According to PBEsol on HSE06 geometries, the F_O–Sc_Hf pair in baddeleyite-type HfO2 (charge -1, spin 1/2, on the O site with 3 Hf at a mean 2.08 Å, about C1 symmetry, nucleus: Hf with 7 O at 2.04 to 2.26 Å, 5.67 Å from the atom with the most spin) (remark: hardly checked against measurements for such a metal; the orbital term is left out, and may be large; the isotropic part lacks core polarization) has an isotropic hyperfine coupling constant of ¹⁷⁷Hf of 18.3 MHz and a ¹⁷⁷Hf anisotropic hyperfine parameter b (A∥ = a + 2b) of -0.54 MHz.